DFT results

formula	space group	system	theory	remark	result
tetragonal V2MnIr2Ru	I4mm	-	AM05	doubtful: it includes the strain energy of another functional's geometry	formation energy per atom -0.2 eV per atom
tetragonal ReAlSn	P4/nmm	-	r2SCAN-L	-	average volume per atom 17 Å³ per atom
Cs3KAu2AsP	Pm	-	optB88-vdW	-	hole effective mass (harmonic mean over directions) 1.440 m₀; formation energy referenced to the Pm phases of Cs3KAu2P2 and Cs3KAu2As2 3.140 meV/atom
hexagonal Ba2Rh	P63mc	-	r2SCAN+SOC	-	average volume per atom 43 Å³ per atom
tetragonal HgCu4	I4/m	+2% strain applied along the [110] axis	HSE06 hybrid DFT	-	computed VBM–CBM gap 0.0 eV
monoclinic Zr6Al2GaN3	C2/m	-	LDA (VWN)	doubtful: it includes the strain energy of another functional's geometry	formation energy referenced to the R-3m phases of Zr2GaN and Zr2AlN 3.402 meV/atom
trigonal TiV5	P-3m1	-	AM05	-	density of electronic states g(E) within roughly 0.2 eV on either side of the Fermi level 1.740 states/eV per atom
rhombohedral BaMgBiBr	R-3m	-	r2SCAN+SOC	-	formation energy per atom -1.4 eV per atom
tetragonal Mg2LiNi	P4/mmm	with the lattice vectors of Mg2PdNi	HISS	-	density of electronic states g(E) within roughly 0.2 eV on either side of the Fermi level 0.356 states/eV per atom; spin polarization around the Fermi energy -4.26 %; max. atomic spin moment m_s 0.085 μB
Cd2SnO4	C2/m	-	r2SCANh	-	computed VBM–CBM gap 1.8 eV
tetragonal Pd3NiZn2	P4/mmm	-	HSE06 hybrid DFT	-	computed VBM–CBM gap 0.0 eV
orthorhombic MgPt5	Cmmm	-	MACE-MPA-0 (machine-learned potential)	-	average volume per atom 15 Å³ per atom
In5GaAs2Sb4	C2	+4.5% biaxial strain in the (001) plane	r2SCAN meta-GGA	-	lowest optical-branch frequency at the BZ center (negative for an imaginary mode) 45.40 cm⁻¹
orthorhombic TaTiSi2	Pmn21	-	r2SCAN meta-GGA	-	average volume per atom 15 Å³ per atom
Mg2GeO4	I-42m	-	AM05	-	formation energy per atom -2.2 eV per atom
cubic NbCoSi	F-43m	-	M06-SX	-	computed VBM–CBM gap 1.8 eV
RhGa3	Pm-3m	-	LDA (VWN)	-	density of electronic states g(E) within roughly 0.2 eV on either side of the Fermi level 0.551 states/eV per atom
cubic BaFeO3	Pm-3m	under an applied pressure of 1.5 GPa	OFR2	-	density of electronic states g(E) within roughly 0.2 eV on either side of the Fermi level 0.228 states/eV per atom; spin polarization around the Fermi energy -22.04 %; max. atomic spin moment m_s 2.853 μB
tetragonal GePdNi2Si2	P4mm	-	MACE-MPA-0 (machine-learned potential)	-	shear modulus (VRH average) 28.75 GPa; Hill Young's modulus E_H 80.33 GPa; second-order elastic constant C11 178.4 GPa; second-order elastic constant C12 79.96 GPa; second-order elastic constant C13 110.1 GPa; second-order elastic constant C33 244.5 GPa
monoclinic TaNb3B4	Cm	-	r2SCAN+SOC	-	formation energy per atom -0.9 eV per atom
Li2MgH4	I4/mmm	-	WC	-	average volume per atom 11 Å³ per atom
rhombohedral Sn2Se3 (tin sesquiselenide)	R-3m	with the lattice vectors of Sn2Te3	HSE06 hybrid DFT	doubtful	density of electronic states g(E) within roughly 0.2 eV on either side of the Fermi level 0.300 states/eV per atom
trigonal MgCd2S3	P3m1	biaxially strained by +1.2% in the (0001) plane	HSE06@PBE	-	computed VBM–CBM gap 2.5 eV
tetragonal Rb4SSe	P4/mmm	biaxially strained by -1% in the (001) plane	DFT-LDA	-	computed smallest direct gap 1.635 eV
tetragonal ZrTiNi2Ge4	P4mm	under an applied pressure of 10 GPa	r2SCAN-L	-	density of electronic states g(E) within roughly 0.2 eV on either side of the Fermi level 0.675 states/eV per atom
L12 CrPt3	Pm-3m	biaxially strained by +2.25% in the (110) plane	PBEsol+DMFT	-	computed VBM–CBM gap 0.0 eV
cubic Pd3InC	Pm-3m	-	SevenNet-l3i5 (machine-learned potential)	-	average volume per atom 15 Å³ per atom
Ni2Ga2Sn	P-3m1	-	PET-OMat-S (machine-learned potential)	-	second-order elastic constant C44 38.82 GPa; ν_VRH 0.324; longitudinal sound speed in the polycrystalline material 4.528 km s⁻¹; speed of sound (shear waves, polycrystal) 2.309 km s⁻¹; Debye characteristic temperature from elastic data 307.2 K
rhombohedral Ga4Al2BAs7	R3m	-	PET-OMAD-S (machine-learned potential)	-	shear modulus (VRH average) 39.25 GPa; Hill Young's modulus E_H 99.28 GPa; second-order elastic constant C11 125.3 GPa; second-order elastic constant C12 44.21 GPa; second-order elastic constant C13 36.34 GPa; second-order elastic constant C33 149.3 GPa
monoclinic Ti4Te3Se	C2	with the lattice vectors of Hf4Te3Se	LAK	-	computed VBM–CBM gap 0.0 eV
trigonal SrSn2Te3	P-3m1	-	DFT-LDA	-	average volume per atom 32 Å³ per atom
trigonal InGaAlN3	P3m1	-	BLYP	doubtful: it includes the strain energy of another functional's geometry	formation energy per atom -0.5 eV per atom